First-principles data

Compound  Space group  Case  Functional  Remark  Result
reaction MoCp(CO)2(NO)* → MoCp(CO)2* + NO* on Mo(110) precovered with 9.1 CO per nm²  -  periodic surface cell of 1.75 square nanometres  harmonic transition-state theory on r2SCAN+rVV10//rev-vdW-DF2  the same calculation in rev-vdW-DF2 missed its lab check on clean surfaces' barriers; an adsorbed state may be short-lived; the barrier may be too high, as the path starts above the reactants' lowest state; the saddle has no imaginary mode on a rigid slab; a lower path, on which other bonds change too, may exist; may be too fast, as any rise to the separated fragments isn't counted  log10 of the forward rate constant in s⁻¹ at 200 °C -5.0; log10 of the forward rate constant in s⁻¹ at 300 °C -1.7; log10 of the forward rate constant in s⁻¹ at 400 °C 0.6
Al3Sc  Pm-3m  randomly placed P atoms on Al sites, 5.8 per 100 lattice sites, or 8% of the Al sites  GGA-PBEsol  -  theoretical density 3.14 g/cm3; (V − V_perfect)/V_perfect at equal number of lattice sites (uncertainty ≥ 0.5 pp) -1.2 %
initially adsorbate-free Al(100) slab with F added at an areal density of 25.1 nm⁻²  -  recoil ejection of F from the surface, outermost surface F, 2-fold coordinated to Al, one run after a 9.64 eV kick straight out along the normal, lateral cell area 1.27 nm², 0 K  r2SCAN molecular dynamics  the fragment may still share charge with the slab where its flight was stopped  PE gain (t = 5.58 fs) 1.42 eV; PE gain (t = 11.89 fs) 3.52 eV; PE gain (t = 18.01 fs) 4.86 eV; PE gain (t = 26.65 fs) 5.92 eV; PE gain (t = 36.89 fs) 6.52 eV
β-Si3N4  No. 176  B–C defect pair (B(Si)–C(Si)), spin magnetic moments of 1 and 0 μB in charge states -2 and -3, respectively  DD-r2SCAN  the pair isn't bound at some charges  mass-weighted displacement ΔQ between charge states -2 and -3 3.53 amu^½ Å; maximum displacement of any atom between the q = -2 and q = -3 geometries 0.76 Å